Formula; Space group; Case; Method; Remark; Result
single Cr adatom at a close-packed step on vicinal Au(100); -; -; RPBE; the same calculation in r2SCAN+rVV10 missed its lab check on metal adatoms; adsorption energy at the step foot, relative to the free atom (negative = bound) -2.647 eV
amorphous SiO2 with 4.1 OH per nm²; -; band of the O-H stretch of hydrogen-bonded OH bonded to Si (one mode per cell) at the reacting site after the step O-H* + O-HfBr3* → (O)2HfBr2* + HBr (earlier: HfBr4 binds at O-H and loses Br as HBr), 1.5 nm² cell; rev-vdW-DF2; "such values missed their lab check in r2SCAN+rVV10; one small patch, and a learned potential made the glass; the product may have lower forms"; harmonic frequency 3406 cm⁻¹
monoclinic zirconia; -; C_O-Cl_O associate, charge -2, spin 1/2, on the O site with 4 Zr at a mean 2.21 Å and the O site with 3 Zr at a mean 2.09 Å, about C1 symmetry, nucleus: Zr with 6 O at 2.11 to 2.28 Å and 1 Cl at 2.41 Å, with the most spin; DD-PBE0 on HSE06 geometries; "hardly checked against measurements for such a metal; much of the isotropic part may be the PAW potential's error; the isotropic part is numerically unsure by about 3 MHz; the orbital term is left out, and may be large; the isotropic part lacks core polarization"; ⁹¹Zr Fermi contact term A_iso 61.6 MHz
non-crystalline InGaZnO4 formed by cooling at 3 kelvin per picosecond; -; "O atom (neighbours Ga at 1.85 Å (which has 5 O), Zn at 2.15 Å (4 O), In at 2.23 Å (6 O), In at 2.25 Å (5 O); 2.44 Å from the defect) at an O vacancy (charge +2; the missing O was bonded to 2 In and 1 Ga; nearest metals Ga at 2.3 Å, In at 2.5 Å, Zn at 2.6 Å, In at 2.9 Å and Zn at 3.2 Å)"; LAK ΔSCF on r²SCAN geometries; "not checked against measurements; a learned potential made the glass; includes a lasting rearrangement of the glass; without the cell's charged background, about 0.2 eV higher per unit of positive charge"; EB(O 1s) − ⟨EB(O 1s, defect-free film)⟩ 0.37 eV
4H-SiC; P63mc; S on Si's site, 4H polytype, charge 0, Cs symmetry, local vibrational mode: the highest of 4 found about its light atoms, mostly of atoms other than the defect's S, in a phonon gap; HSE06 at r²SCAN's lattice; its lab check passed, but had no case like this; harmonic vibrational frequency 738 cm⁻¹
alpha-alumina; -; C_O-Zr_Al associate, ground-state structure at each charge state q; r2SCAN; not checked against measurements; "(0/−) level relative to the valence band maximum 3.83 eV; rate of change with pressure of ET − EV for the (0/-1) level 12 meV/GPa; pressure coefficient of EC − ε(0/-1) 38 meV/GPa"
fluorine-terminated germanium (111) with one Ge-F bond per top-layer atom; -; "etch step H(g) → H (on the site's neighbour Ge), with the surface's Ge-Ge parted (the first reaction of H• near the Ge-Ge back bond of (*Ge)2GeF2; once the site has reacted with 1 F2), 1.25 nm² slab model"; HSE06-D3(BJ)//r²SCAN+rVV10; "an adsorbed atom starts beneath the surface; its k-points omit Γ, so the gap may be too wide"; "theoretical band gap of the thin slab before the reaction step, including surface states 1.84 eV; vacuum-aligned HOMO level of the starting slab -7.89 eV; slab LUMO energy vs. vacuum before the reaction step -6.05 eV; theoretical bandgap of the thin slab with surface states in the adsorbed-product configuration 0.88 eV"
the reaction SiH3CH3* → SiH2CH3* + H* on Si-terminated TaSi2(10-12) precovered with 3.9 N(CH3)2 per nm²; -; 1.53 nm² cell; rev-vdW-DF2; "this method missed its lab check on clean surfaces' barriers; the surface itself rearranges; the layer rearranges into a higher form than its reference, and a lower one may exist; getting through the layer probably has a higher barrier"; "ETS − E(separately adsorbed products) 0.93 eV; transition-state energy referenced to the vapor-phase reactant -0.23 eV; transition-state destabilization relative to the clean surface, both energies referenced to the gas (positive = less stable) 0.53 eV"